{"compound": "wurtzite aluminum nitride", "system": "Sr-on-Al substitution (SrAl), most favourable atomic arrangement for each defect charge", "method": "HSE", "remark": "not checked against measurements", "Ω_rel at q = 0 [Å3]": 16.1, "dE_f/dε for biaxial strain in the (001) plane, tension positive, q = 0 [meV/%]": -342, "strain derivative of the defect formation energy for uniaxial stress along [100] (tensile strain positive), charge state 0, minimum over defect orientations [meV/%]": -128, "highest slope of formation energy vs. tensile strain among defect orientations, uniaxial stress along [100], charge 0 [meV/%]": -108}
{"compound": "monoclinic HfO2", "space_group": "P21/c", "system": "interstitial Mo, in its lowest form at each charge", "method": "r²SCAN", "remark": "not checked against measurements", "trace of the relaxation volume tensor for q = +1, EF at the VBM [Å3]": 17.2, "relaxation volume for q = +1, EF at the CBM [Å3]": 18.1}
{"compound": "OsSi (osmium monosilicide)", "space_group": "Pm-3m", "system": "Si antisite on the Os site (SiOs)", "method": "r²SCAN", "relaxation volume in a 216-site supercell [Å3]": 1.8, "d_min(defect–Si) [Å]": 2.59, "Q_Bader(Si), defect atom [e]": 0.18}
{"compound": "Mo", "space_group": "Im-3m", "system": "Zr on Mo's site", "method": "GGA-PBEsol", "remark": "this method missed its lab check", "V_rel [Å3]": 4.4, "rate of change of formation energy with (110) in-plane biaxial tensile strain [meV/%]": -84, "dE_f/dε (uniaxial stress ∥ [100], tensile ε > 0) [meV/%]": -38}